DFT results

Ru$_{2}$Co$_{3}$Cu$_{5}$ (P-6m2), Ag atom occupying a Cu lattice site (AgCu) (site 1 of 3), 6.67% Ag
functional: TM
electronic DOS in a window of about ±0.4 eV centered on the Fermi energy: 0.743 states/eV per atom
DOS spin polarization near E$_{F}$: -11.08 %
total spin magnetic moment of the cell: 12.42 μB
maximum atom-resolved spin moment: 1.492 μB